Computed values

HfNNiO [P2_1/m, #11] by r2SCAN -> magnetization M 0.00 Bohr magnetons per atom
Sc2Se3 [C2/c, #15] by r2SCAN -> atomic volume 24.2 A^3/atom
C19H13BrO3S [P-1, #2] by r²SCAN+rVV10 -> me* at 4° from b 1.4 m0, electron effective mass m* along a direction tilted 6° from the reciprocal axis a* 3.4 m0
B2O16PtS4 [P-1, #2] by r²SCAN+rVV10 -> EFG Vzz (B) 0.174 ×10²¹ V/m², boron electric field gradient (EFG) asymmetry parameter 0.58, B NQCC (absolute value) 0.171 MHz, highest NQR transition frequency for B 0.090 MHz
In5MgRh [P4/mmm, #123] by r2SCAN -> average atomic basin volume of magnesium from Bader analysis 7.6 Å^3, average atomic basin volume of rhodium from Bader analysis 21.6 Å^3, average atomic basin volume of indium from Bader analysis 25.7 Å^3
GeTe3Ti [Pnma, #62] by r²SCAN+rVV10 -> average atomic basin volume of titanium from Bader analysis 11.1 Å^3, average atomic basin volume of germanium from Bader analysis 23.9 Å^3, average atomic basin volume of tellurium from Bader analysis 36.9 Å^3
Li3Pu2S6Y [C2/m, #12] by r2SCAN -> atomic volume 21.2 A^3/atom
CuLaSi2Zn [I-4m2, #119] by r2SCAN -> DOS(EF) 0.22 per eV per atom
Y4SbAsTe2 [P2/m] by r²SCAN+rVV10 -> average atomic basin volume of yttrium from Bader analysis 16.7 Å^3, average atomic basin volume of antimony from Bader analysis 40.3 Å^3, average atomic basin volume of arsenic from Bader analysis 35.1 Å^3, average atomic basin volume of tellurium from Bader analysis 41.0 Å^3
Rb3Ac(BO3)2 [P-3m1] by r²SCAN shifted to the HSE06 gap -> refractive index perpendicular to the c axis at 589 nm 1.67, nc(589 nm) 1.63
C12H17NO5S [P-1, #2] by r²SCAN with spin–orbit coupling -> SOC-induced valence-band spin splitting 0.00 meV, valence-band spin-splitting constant 0.00 eV Å, conduction-band spin splitting Δc 0.00 meV, linear spin-splitting coefficient of the conduction band 0.00 eV Å
ClEuH [P4/nmm, #129] by r2SCAN -> mean atoms-in-molecules (AIM) charge on Eu 1.51 e, mean atoms-in-molecules (AIM) charge on H -0.69 e, mean atoms-in-molecules (AIM) charge on Cl -0.82 e
B6LaRh12 [R-3m, #166] by r2SCAN -> calculated energy band gap 0.00 eV
CrNp2Rb3S6 [C2/m, #12] by r²SCAN+rVV10 -> E_hull 57 meV/atom, atomisation energy per atom 4.52 eV per atom, calculated density 5.13 g/cm³, energy of formation including the spin-orbit interaction -1.610 eV per atom
CsGeI8Mn2 [C2/m, #12] by r²SCAN+U+rVV10 -> magnetization M 0.75 Bohr magnetons per atom
S3Sn2 [P2_1/m, #11] by r²SCAN+rVV10 -> number of electrons in occupied 5s states per Sn atom 1.5, normalized first moment of the occupied Sn 5s projected density of states about the VBM -6.58 eV, number of electrons in occupied 5p states per Sn atom 1.8, number of electrons in occupied 3p states per S atom 4.6, normalized first moment of the occupied S 3p projected density of states about the VBM -3.01 eV